Calculated properties

1. lead tin niobium sulfide PbSnNb$_{2}$S$_{4}$ (space group P-3m1), (0001) face: r2SCAN+rVV10 surface energy 0.23 J/m²
2. KNi$_{2}$TiO$_{3}$(AsO$_{4}$) (space group R-3), (0001) face: r2SCAN+U surface energy 0.20 J/m²